First-principles data

Formula; Case; Method; Remark; Activation barrier (from the adsorbed state) [eV]; Transition-state energy (relative to the separated reactants) [eV]; Overall barrier (largest rise from any state to a later one, desorption included) [eV]
(101)-oriented alpha-cristobalite SiO₂ with a silanol number of 4.9 OH/nm2 (all single silanols); reaction O-H* + SiMe3(NHSiMe3) + MeNH2 → O-SiMe3* + SiMe3(NH2) + MeNH2 (first ligand exchange), cell area 1.63 nm²; HSE06-D3(BJ)//r2SCAN+rVV10; "r2SCAN+rVV10 missed its lab check on barriers; a higher saddle may lie on the way; a lower path may exist; the saddle covers only a later part of the step"; 0.90; -0.91; 1.02